{"compound": "initially bare Pd(110), after adsorbing 9.3 Cl per nm²", "system": "0.86 nm² cell", "method": "r²SCAN+rVV10", "remark": "a rebuilt layer, which a real surface needn't reach; from a provisional projection; its electronic state is in doubt; r2SCAN+rVV10's magnetism here may be an artefact", "⟨ICOHP⟩ of intact Pd–Pd back bonds prior to surface modification (lifted surface Pd bearing 4 added Cl) [eV]": -1.00, "average ICOHP of the intact back bonds to Pd after modification, for a lifted surface Pd atom bonded to 4 added Cl [eV]": -0.16}